First-principles data

Formula, System, Theory, Remark, Result
"a rearranged form of amorphous SiO2 with OH, after adsorbing 4.1 HF per nm²", 1.45 nm² cell, r2SCAN+rVV10, "a rebuilt layer, which a real surface needn't reach; from a provisional projection; one patch of a glass that a learned potential made", "ICOHP_avg,before of retained O–Si back bonds for surface O that ends up bonded to 1 added H -8.81 eV; final-state average ICOHP of the unbroken back bonds to Si of surface O atoms having 1 added H neighbours -9.22 eV"
"Si(111), with one H on each top Si atom, after adsorbing 5.2 HCl per nm²", 1.15 nm² cell, r2SCAN+rVV10, "a rebuilt layer, which a real surface needn't reach; from a provisional projection", mean ICOHP of the intact back bonds to Si before the modification (lifted surface Si bonded to 2 Cl and 1 H of the added atoms) -5.55 eV; mean ICOHP of the intact back bonds to Si after the modification (lifted surface Si bonded to 2 Cl and 1 H of the added atoms) -5.59 eV
restructured amorphous Si3N4 surface bearing NH2 and NH following uptake of 0.9 HCl per nm², 1.16 nm² cell, r2SCAN+rVV10, "a rebuilt layer, which a real surface needn't reach; from a provisional projection; one patch of a glass that a learned potential made", "ICOHP_avg,before of retained N–Si back bonds for surface N that ends up bonded to 1 added H -8.10 eV; final-state average ICOHP of the unbroken back bonds to Si of surface N atoms having 1 added H neighbours -7.95 eV"
"originally adsorbate-free NiSi(010) (space group setting Pnma, shortest cell edge b) after an uptake of 14.2 H atoms/nm²", 1.13 nm² cell, r2SCAN+rVV10, "a rebuilt layer, which a real surface needn't reach; from a provisional projection; the starting surface has a lower form", "ICOHP_avg,before of retained Ni–Si back bonds for surface Ni that ends up bonded to 2 added H -2.15 eV; final-state average ICOHP of the unbroken back bonds to Si of surface Ni atoms having 2 added H neighbours -2.12 eV"
"initially bare CoSi2(111), ending in a Si-Co-Si trilayer, after adsorbing 12.8 H per nm²", 1.10 nm² cell, r2SCAN+rVV10, from a provisional projection, "ICOHP_avg,before of retained Co–Si back bonds for surface Co that ends up bonded to 1 added H -2.06 eV; final-state average ICOHP of the unbroken back bonds to Si of surface Co atoms having 1 added H neighbours -1.92 eV"